Calculated properties

PBEsol + dilute-defect thermodynamics with r²SCAN vibrations run on diplatinum silicide (I4/mmm), native silicon interstitial, lowest-energy non-dumbbell interstitial found, in an open site (remark: not checked against measurements) finished: log₁₀ of the thermal-equilibrium defect concentration per lattice site at 400 °C at exact stoichiometry = -18.4, lg cd at thermal equilibrium, 400 °C, +0.2 at.% Pt off stoichiometry, cd per lattice site = -26.2, lg cd at thermal equilibrium, 400 °C, +0.2 at.% Si off stoichiometry, cd per lattice site = -7.0
LC-ωPBE-D3(BJ)/SMD//B3LYP-D4 run on oxidation by the HO2⁻ anion in water of the Si-Ge bond in a Si(OSiH3)3-GeH3 cluster representing SiGe with a native oxide layer, extra explicit H2O: 3, etchant: 1 mol/L, reaction type: multistep oxidation (remark: this method missed its lab check; no saddle was found, so a constrained structure stands in for it) finished: free energy of the Si–O bond-forming transition state TS1 relative to the isolated reactants at 25 °C = 38.2 kJ/mol
PBEsol on HSE06 geometries run on bilayer of a-Al2O3 on top of a-SiO2, model's 2 O atoms bonded to four Al in the amorphous Al2O3 in a stack (remark: atoms' shifts narrowly missed their lab check; one small model of the interface) finished: mean initial-state O 1s BE shift vs. the mean line inside the a-Al2O3 = 0.31 eV, minimum initial-state ΔBE(O 1s) vs. mean line in the a-Al2O3 interior = 0.28 eV, max initial-state ΔEB(O 1s) relative to the average EB inside the amorphous Al2O3 = 0.33 eV
rev-vdW-DF2//r²SCAN+rVV10 run on bare Ru(0001), reaction RuCp2 → C10H9Ru* + H* (by C-H scission; RuCp2 = bis(cyclopentadienyl)ruthenium) at a full inhibitor layer of trimethoxy(propyl)silane (bound by Si(nPr)(OMe)3 → SiC6H15O3* + ½ H2; 1.9 per nm²), less one molecule per cell,, 1.57 nm² cell (remark: not checked against measurements) finished: reaction energy before product desorption, relative to the separated reactants = -1.67 eV